At the DFT-PBEsol level, Hf<sub>4</sub>O (space group Fdd2) shows a density of states N(E) averaged over approximately E<sub>F</sub> ± 0.2 eV of 0.539 states/eV per atom, a VRH shear modulus G of 77.51 GPa, a Young's modulus (Voigt–Reuss–Hill average) of 197.7 GPa, a Poisson's ratio (Voigt–Reuss–Hill average) of 0.275, a longitudinal sound velocity v<sub>l</sub> (polycrystalline) of 4.287 km/s and a speed of sound (shear waves, polycrystal) of 2.387 km/s. At the DFT-r2SCAN level, Ir<sub>2</sub>In<sub>3</sub> (space group P-3m1) shows a density of states N(E) averaged over approximately E<sub>F</sub> ± 0.2 eV of 0.575 states/eV per atom. According to MS0, NbMoN (space group P3m1) has a density of states N(E) averaged over approximately E<sub>F</sub> ± 0.2 eV of 0.627 states/eV per atom and a ⟨v<sub>F</sub>⟩ of 5.652 10⁵ m/s. At the DFT-HSE06 level, the (0001) surface of Mn (space group P63/mmc) (15.9 Å film) shows a density of states N(E) averaged over approximately E<sub>F</sub> ± 0.2 eV of 0.605 states/eV per atom. At the DFT-r2SCAN level, a slab cut parallel to the (10-10) plane of YPt<sub>2</sub>Sn (roughly 12 Å in thickness, outermost Pt sites occupied by Pd) shows a density of states N(E) averaged over approximately E<sub>F</sub> ± 0.2 eV of 0.360 states/eV per atom. At the DFT-r2SCAN level, CaAl<sub>4</sub> (space group I4/mmm) shows a density of states N(E) averaged over approximately E<sub>F</sub> ± 0.2 eV of 0.269 states/eV per atom. At the vdW-DF-C09 level, a (110) film of Cr3Pd2 (about 8 Å thick, with Ta for the outermost Cr) shows a density of states N(E) averaged over approximately E<sub>F</sub> ± 0.2 eV of 1.121 states/eV per atom, a spin polarization ratio near the Fermi energy of -4.33 % and a maximum local spin moment of 0.464 μ_B. According to r2SCAN+rVV10, Sc<sub>2</sub>ZrAl<sub>6</sub>(10-10) surface (space group P6/mmm) (slab thickness = 19.9 Å) has a density of states N(E) averaged over approximately E<sub>F</sub> ± 0.2 eV of 0.411 states/eV per atom. At the DFT-PBEsol level, the (100) surface of B19 MoRh (space group Pmma) (8.8 Å film) shows a density of states N(E) averaged over approximately E<sub>F</sub> ± 0.2 eV of 0.885 states/eV per atom. According to optB88-vdW, VW<sub>2</sub>Si<sub>6</sub>(110) surface (space group I4/mmm) (slab thickness = 9.0 Å) has a density of states N(E) averaged over approximately E<sub>F</sub> ± 0.2 eV of 0.631 states/eV per atom. According to r2SCAN+rVV10, Co<sub>3</sub>Cu<sub>4</sub>(11-20) surface (space group R3m) (slab thickness = 3.7 Å) has a density of states N(E) averaged over approximately E<sub>F</sub> ± 0.2 eV of 0.462 states/eV per atom and a maximum local spin moment of 2.093 μ_B. At the DFT-HSE06 level, Au<sub>2</sub>Cu<sub>3</sub>(0001) surface (space group R-3m) (slab thickness = 14.3 Å) shows a density of states N(E) averaged over approximately E<sub>F</sub> ± 0.2 eV of 0.248 states/eV per atom.